crystal; symmetry; case; theory; remark; result
Pd3Cu4Au2; C2/m; -; DFT-r2SCAN; -; "principal component of the electric field gradient at the gold site 8.93 ×10²¹ V/m²; EFG asymmetry parameter η at the Au site 0.15; size of the Au NMR quadrupolar coupling C_Q 118 MHz; highest nuclear quadrupole resonance frequency of gold 59.3 MHz"
BaIrSb; P213; -; r2SCAN+rVV10; -; "size of the Ir NMR quadrupolar coupling C_Q 483 MHz; highest nuclear quadrupole resonance frequency of iridium 242 MHz"
Au2SnBi; Pm; -; DFT-r2SCAN; -; EFG asymmetry parameter η at the Bi site 0.50
spodumene (LiAlSi2O6); -; vacancy on the Li sublattice; DD-RSH-CAM; further charges may be stable; "(+/0) charge transition level above the VBM 2.21 eV; (+/0) charge transition level below the CBM 7.76 eV"
CoRh9Pt2; P4/mmm; -; r2SCAN+SOC; -; "magnetic anisotropy constant K 0.092 MJ/m³; magnetocrystalline energy 0.095 meV per magnetic atom"
Ba(O2)2; C2/c; -; DFT-HSE06; -; computed electronic band gap 0.55 eV
Rb2TcS3; C2/m; -; r2SCAN+rVV10; -; "effective mass m_n* for electrons 9° away from [101] 0.69 m0; effective mass m_n* for electrons 12° away from [10−1] 5.7 m0; electron effective mass along b 7.3 m0"
cubic Sc2O3; Ia-3; interstitial Ru; r2SCAN with HSE06 band edges; further charges may be stable; (4+/3+) charge transition level above the VBM 0.65 eV